1. amorphous SiO2 with 4.1 OH per nm², reaction Ir(MeCp)(chd) → Ir(MeCp)* + chd (Ir(MeCp)(chd) = (1,3-cyclohexadiene)(methylcyclopentadienyl)iridium), 1.45 nm² cell, gas at 10 Pa: transition-state theory on optB88-vdW//r²SCAN+rVV10 (remark: r2SCAN+rVV10 missed its lab check on sticking probabilities; one patch of a glass that a learned potential made; the adsorbed product is no minimum; the products lie above the transition state; the slab has a lower form; with estimated vibrations) common logarithm of the net per-site reaction rate in s⁻¹ at 150 °C, competition from other reactions ignored -28.6, common logarithm of the net per-site reaction rate in s⁻¹ at 250 °C, competition from other reactions ignored -22.0, common logarithm of the net per-site reaction rate in s⁻¹ at 350 °C, competition from other reactions ignored -17.8, common logarithm of the net per-site reaction rate in s⁻¹ at 450 °C, competition from other reactions ignored -14.8